First-principles data

* α-cristobalite SiO2(101) with 4.9 Q³ silanols/nm², O atom (in C2H7HfO3Zn; bonded to H, Hf and Zn) of the adsorbed product of the step Hf-O-H* + ZnEt2 → Hf-O-ZnEt* + C2H6 (earlier: HfCl4 binds at O-H and loses Cl as HCl, then H2O replaces the grafted group's Cl with OH, releasing HCl (three times)), areal coverage of 0.61 per square nanometer: HSE06 ΔSCF on r²SCAN+rVV10 geometries (remark: its lab check passed, but had no case like this; the product may have lower forms) binding energy Eb of the oxygen 1s level with respect to the vacuum level of the surface without adsorbates (calibrated to one measured line) 537.90 eV, oxygen 1s core-electron binding energy shift (ΔCEBE) from the same level in the substrate -0.05 eV
* hydroxylated alpha-phase Al2O3 (0001) with 15.3 × 10¹⁴ bridging OH groups per cm², O atom (in C2H6AlO3; bonded to 2 O) of the adsorbed product of the step O-AlMe2* + O3 → O-AlMe(CH2-OOOH)* (earlier: AlMe3 monomer binds at O-H and loses Me as CH4), areal coverage of 0.73 per square nanometer: r²SCAN ΔSCF on r²SCAN+rVV10 geometries (remark: its lab check passed, but had no case like this; the product may have lower forms; less sure, as electrons probably drifted into a level that the hole pulls down) binding energy Eb of the oxygen 1s level with respect to the vacuum level of the surface without adsorbates (calibrated to one measured line) 538.38 eV, oxygen 1s core-electron binding energy shift (ΔCEBE) from the same level in the substrate 4.14 eV, ΔBE_final(O 1s) vs. substrate peak -0.23 eV
* Si(100)-(2×1) slab with one OH at the same end of every dimer in a row and one H at the opposite end, O atom (in C3H6O2; bonded to C, and to Si of the surface) of reacted EtCOOH (inserted into a surface Si-Si bond), areal coverage of 0.85 per square nanometer: r²SCAN ΔSCF on r²SCAN+rVV10 geometries (remark: other products may be lower) binding energy Eb of the oxygen 1s level with respect to the vacuum level of the surface without adsorbates (calibrated to one measured line) 536.35 eV
* bare (-111) surface of monoclinic HfO2, surface O atom (bonded to H and 2 Hf; donating an H bond to S; 0.1 Å above the adsorbate-free surface's top heavy atom) beside reacted EtSH (split into C2H5S (on Hf) and H (on O)), areal coverage of 0.76 per square nanometer: PBEsol ΔSCF on r²SCAN+rVV10 geometries (remark: its lab check passed, but had no case like this; other products may be lower) binding energy Eb of the oxygen 1s level with respect to the vacuum level of the surface without adsorbates (calibrated to one measured line) 536.86 eV, oxygen 1s core-electron binding energy shift (ΔCEBE) from the same level in the substrate 1.20 eV